First-principles data

Task: estimate the PBEsol on HSE06 geometries result for a Si vacancy (charge +2; 1.4 Å into the 4H-SiC from the interface at the C face (000-1) of 4H-SiC; nearest its centre are C at 0.5 Å, C at 1.6 Å and C at 1.6 Å) in a stack of SiO2 on the polar faces of 4H-SiC (remark: atoms' shifts narrowly missed their lab check; one small model of the interface; atoms move off their sites).
Answer: defect-induced chemical shift of the silicon 2p binding energy (initial state, one atom, highest value among 3 environments at 3.0 Å from the defect centre) 1.20 eV, defect-induced O 1s core-level binding-energy shift without final-state effects, for an individual atom 3.0 Å from the defect centre 1.27 eV, defect-induced initial-state Si 2p binding-energy shift averaged over 2 atoms 3.1 Å from the defect center (lower-valued of 2 site types at that distance) 1.04 eV, initial-state Si 2p core-level shift (CLS) in binding energy due to the defect for a single atom at 3.1 Å from its centre (higher in value of 2 inequivalent sites there) 1.09 eV, defect-induced Si 2p core-level binding-energy shift without final-state effects, for an individual atom 3.2 Å from the defect centre 1.92 eV and defect-induced Si 2p core-level binding-energy shift without final-state effects, for an individual atom 3.3 Å from the defect centre 1.92 eV